First-principles data

Formula, Space group, Case, Method, Remark, Surface energy γ [J/m^2]
TlNO2, P3121, "(10-10) surface, 15.9 Å film", HSE06, "doubtful: the cells may differ in a second way, such as a distortion that only some of them made, so their differences needn't come from the stated change", 0.0
YAuSi(10-10) surface, P-62m, t_film = 6.0 Å, r²SCAN+rVV10+SOC, doubtful: it includes the strain energy of another functional's geometry, 1.9
MgZn2O3(110) surface, C2221, t_film = 12.9 Å, PBEsol, -, 1.8
BaSrAu4(100) surface, Immm, t_film = 4.7 Å, r2SCAN, -, 0.7
InAl2P2As(010) surface, Cm, t_film = 6.0 Å, PBEsol, -, 0.9
MgRuRhSi, F-43m, "(110) surface, 8.4 Å film", r2SCAN, -, 1.9
LiTiSi2O6 clinopyroxene(001) surface, C2/c, t_film = 5.0 Å, r²SCAN+D3(BJ), -, 1.8
diindium selenide(001) surface, Cmcm, t_film = 12.0 Å, LDA, doubtful: it includes the strain energy of another functional's geometry, 0.3
In4AlAs3Sb2(11-20) surface, R3m, t_film = 6.5 Å, HSE06, doubtful: it includes the strain energy of another functional's geometry, 0.5
Heusler ThAu2In(110) surface, -, t_film = 7.5 Å, r²SCAN+SOC, doubtful: it includes the strain energy of another functional's geometry, 1.1
Ca3Ga2Ge2(010) surface, Immm, t_film = 8.9 Å, HSE06, doubtful: it includes the strain energy of another functional's geometry, 1.0
Y5ZrSb6(010) surface, C2/m, t_film = 6.4 Å, rev-vdW-DF2, doubtful: it includes the strain energy of another functional's geometry, 1.2
MgGa3(111) surface, Pm-3m, t_film = 4.8 Å, HSE06, doubtful: it includes the strain energy of another functional's geometry, 0.5
SrCa2Au3(101) surface, P4/mmm, t_film = 6.9 Å, MS-B86bl, doubtful: it includes the strain energy of another functional's geometry, 0.7
Pd5Al6, C2/m, "(110) surface, 11.0 Å film", PBEsol, -, 1.7
Mn2Ga2Ge, P-3m1, "(10-10) surface, 10.6 Å film", r2SCAN, doubtful, 1.2
OsGa2(001) surface, Fddd, t_film = 6.5 Å, LAK, doubtful: it includes the strain energy of another functional's geometry, 1.6
MoRu3Al2(110) surface, P4/mmm, t_film = 8.4 Å, HISS, doubtful: it includes the strain energy of another functional's geometry, 2.8
TiCu3Al2(10-10) surface, P63/mmc, t_film = 7.1 Å, PET-OMAD-S (machine-learned potential), -, 1.9
Ca5LaN4(100) surface, C2/m, t_film = 15.2 Å, MACE-MPA-0 (machine-learned potential), -, 0.5
HgZnSSe, P2221, "(110) surface, 16.3 Å film", r2SCAN, -, 0.3
CaScTaIr2, I-4m2, "(100) surface, 4.3 Å film", r²SCAN+rVV10, -, 1.7
SrCoO6At(11-20) surface, P312, t_film = 5.2 Å, HSE06, -, 0.9
Pd4Au3Al(100) surface, I4/mmm, t_film = 6.1 Å, PBEsol, -, 1.6
SrPd2InSi(100) surface, P4/nmm, t_film = 6.5 Å, CHGNet 0.3.0 (machine-learned potential), -, 0.5
PdNi4(100) surface, I4/mmm, t_film = 8.9 Å, PBEsol, -, 2.4
Nb2VMo(110) surface, Fm-3m, t_film = 4.5 Å, GAM, doubtful: it includes the strain energy of another functional's geometry, 2.9
SrPd2Si2, I4/mmm, "(100) surface, 8.5 Å film", PBEsol, -, 1.2
double perovskite Ba2CaTeO6(110) surface, -, t_film = 5.9 Å, PET-OMAD-S+D3(BJ) (machine-learned potential), -, 1.4
BaTlAs(11-20) surface, P3m1, t_film = 6.9 Å, PET-OMat-S (machine-learned potential), -, 0.4
BaMgBiH(11-20) surface, P3m1, t_film = 12.0 Å, r2SCAN, -, 0.6
PdCu3, P63/mmc, "(10-10) surface, 9.0 Å film", HSE06, doubtful: it includes the strain energy of another functional's geometry, 1.4